* Y2IrRh (space group P4/mmm, No. 123), iron-for-rhodium substitution (Fe_{Rh}), 1 in 8: r2SCAN+rVV10 substitution energy 2.27 eV
* CoPdNi2Te6 (space group R3, No. 146), copper-for-nickel substitution (Cu_{Ni}) (next to 1 Pd and 6 Te), 1 in 6: PBEsol substitution energy 0.55 eV
* Sr2RuCo3Ge4 (space group C222, No. 21), lead-for-germanium substitution (Pb_{Ge}) (next to 4 Co), 1 in 12: r2SCAN substitution energy 1.30 eV
* ordered Al0.5Ga0.5 (space group Amm2, No. 38), cadmium-for-aluminum substitution (Cd_{Al}) (next to 8 Al and 2 Ga), 1 in 15: LDA (remark: doubtful: it includes the strain energy of another functional's geometry) substitution energy 0.29 eV
* ZrIrSn (space group P-62c), In substituting for Sn, 1 in 12: r2SCAN+SOC (remark: doubtful: it includes the strain energy of another functional's geometry) substitution energy 0.23 eV
* Y6PtIn2 (space group P-62m, No. 189), germanium-for-indium substitution (Ge_{In}), 1 in 6: PET-OMAD-S (machine-learned potential) substitution energy -0.78 eV
* MoCuAl4 (space group I4/mmm, No. 139), indium-for-aluminum substitution (In_{Al}), 1 in 16: HSE06 substitution energy 0.54 eV
* RbTlCdSe2 (space group C2/m, No. 12), chlorine-for-selenium substitution (Cl_{Se}) (3-fold site), 1 in 12: r2SCAN substitution energy 0.11 eV
* Hg7Se3Te4 (space group Cm), Li substituting for Hg (site 6 of 7), 1 in 21: PBEsol substitution energy -1.09 eV
* NiGa5 (space group I4/mcm), Cu substituting for Ni, 1 in 4: MACE-MPA-0 (machine-learned potential) substitution energy 0.97 eV
* Ag5Pb2O6 (space group P-31m, No. 162), chlorine-for-oxygen substitution (Cl_{O}), 1 in 12: PBEsol (remark: doubtful: two programs disagree under PBEsol) substitution energy 0.83 eV
* Ti4Co7Ge3Si3 (space group R3m, No. 160), nickel-for-cobalt substitution (Ni_{Co}) (12-fold site), 1 in 14: r2SCAN substitution energy -0.04 eV
* ReI3 (space group P21/m), Cl substituting for I (site 3 of 6), 1 in 18: HSE06 (remark: doubtful: it includes the strain energy of another functional's geometry) substitution energy -0.73 eV
* LaRhAgGa2 (space group Cmme), Cu substituting for Ag, 1 in 6: r2SCAN substitution energy -0.35 eV
* MgCd3S3Te (space group Cm), Bi substituting for Te (next to 3 Cd and 1 Mg), 1 in 4: PBEsol substitution energy 1.82 eV
* Ag3Cu2Al3 (space group R3m, No. 160), mercury-for-aluminum substitution (Hg_{Al}) (next to 9 Al and 3 Cu), 1 in 12: LDA (remark: doubtful: it includes the strain energy of another functional's geometry) substitution energy 0.63 eV
* Sn3GeSSe7 (space group Cm, No. 8), tellurium-for-selenium substitution (Te_{Se}) (site 6 of 7), 1 in 21: MACE-MPA-0+D3(BJ) (machine-learned potential) substitution energy 0.53 eV
* Cu3AsS4 (space group P-43m, No. 215), tin-for-arsenic substitution (Sn_{As}), 1 in 4: PET-MAD-S 1.6 (machine-learned potential) substitution energy -1.34 eV
* YbCuSb (space group P6_3/mmc, No. 194), zinc-for-copper substitution (Zn_{Cu}), 1 in 8: MACE-MPA-0 (machine-learned potential) substitution energy 0.16 eV
* Cd5ZnSe5Te (space group Pmm2, No. 25), gallium-for-cadmium substitution (Ga_{Cd}) (site 5 of 5), 1 in 10: r2SCAN substitution energy 1.09 eV
* W2IrCo (space group P4/mmm, No. 123), copper-for-cobalt substitution (Cu_{Co}), 1 in 8: BEEF-vdW (remark: doubtful: it includes the strain energy of another functional's geometry) substitution energy 0.78 eV
* wurtzite-stannite Cu2CdSiSe4, tantalum-for-cadmium substitution (Ta_{Cd}), 1 in 4: r2SCAN substitution energy 2.88 eV
* niobium subcarbide (space group P-3m1, No. 164), silicon-for-carbon substitution (Si_{C}), 1 in 9: AM05 (remark: doubtful: it includes the strain energy of another functional's geometry) substitution energy 3.01 eV
* ordered HfSe1.8Te0.2 (space group P3m1, No. 156), bromine-for-selenium substitution (Br_{Se}) (site 1 of 9), 1 in 27: r2SCAN (remark: doubtful: it includes the strain energy of another functional's geometry) substitution energy 0.13 eV